Computed values

formula; system; functional; remark; orientationally averaged ε_∞
tetragonal (P42/nmc) ZrO2 with Ba on 3.12% of the cation sites and compensating vacancies on 1.56% of the O sites; clamped to the polar phase's (111) plane at +3% biaxial strain, in its own lowest orientation, one quasi-random Zr31BaO63 cell; GGA-PBEsol; "not checked against measurements; the tetragonal cell is distorted, and is tetragonal only on average"; 5.38
tetragonal ZrO2:Si (P42/nmc, Si at 12.5% of cations); stress-free, one quasi-random Zr28Si4O64 cell; GGA-PBEsol; "not checked against measurements; the tetragonal cell is distorted, and is tetragonal only on average"; 5.26
P21/c monoclinic phase of ZrO2 with Lu dopants at 18.8% of cation sites and charge-neutralizing O vacancies at 4.69% of sites; stress-free, one quasi-random Zr26Lu6O61 cell; HSE06 hybrid DFT; "not checked against measurements; the monoclinic phase is strongly distorted"; 4.30
polar o-Hf0.5Zr0.5O2 with 18.8% of the cations replaced by Sc and 4.69% of the O sites left vacant as compensation; stress-free, one quasi-random Hf13Zr13Sc6O61 cell; r²SCAN+rVV10; "not checked against measurements; the polar phase is strongly distorted; a more distorted form of the stress-free polar phase is lower"; 4.78
ZrO2:Ca,Mo (3.12 and 3.12 cat%, respectively) in the monoclinic P21/c phase; stress-free, one quasi-random Zr30CaMoO64 cell; HSE06 hybrid DFT; not checked against measurements; 4.56
Hf0.5Zr0.5O2 (Pca2₁) doped with Si at 6.25% of the cation sublattice; stress-free, one quasi-random Hf15Zr15Si2O64 cell; r2SCAN meta-GGA; not checked against measurements; 4.74
tetragonal HfO2:Si (P42/nmc, Si at 6.25% of cations); clamped to the polar phase's (001) plane at -3% biaxial strain, in its own lowest orientation, one quasi-random Hf30Si2O64 cell; r2SCAN meta-GGA; "not checked against measurements; the tetragonal cell is distorted, and is tetragonal only on average"; 4.58
monoclinic (P21/c) HfO2 with Cr on 6.25% of the cation sites and compensating vacancies on 1.56% of the O sites; stress-free, one quasi-random Hf30Cr2O63 cell; HSE06 hybrid DFT; not checked against measurements; 4.27
monoclinic (P21/c) Hf0.5Zr0.5O2 with Y on 6.25% of the cation sites and Ta on 6.25% of the cation sites; stress-free, one quasi-random Hf14Zr14Y2Ta2O64 cell; r2SCAN meta-GGA; not checked against measurements; 4.71
tetragonal (P42/nmc) ZrO2; clamped to the polar phase's (001) plane at -1% biaxial strain, in its own lowest orientation; GGA-PBEsol; not checked against measurements; 5.58
charge-compensated Y-doped tetragonal Hf0.5Zr0.5O2 (P42/nmc) with Y on 18.8% of cation sites and vacancies on 4.69% of O sites; stress-free, one quasi-random Hf13Zr13Y6O61 cell; r²SCAN+rVV10; "not checked against measurements; the tetragonal cell is distorted, and is tetragonal only on average; nearer to cubic than to tetragonal"; 4.72
charge-compensated Mg-doped tetragonal Hf0.5Zr0.5O2 (P42/nmc) with Mg on 6.25% of cation sites and vacancies on 3.12% of O sites; stress-free, one quasi-random Hf15Zr15Mg2O62 cell; r2SCAN meta-GGA; "not checked against measurements; the tetragonal cell is distorted, and is tetragonal only on average"; 4.74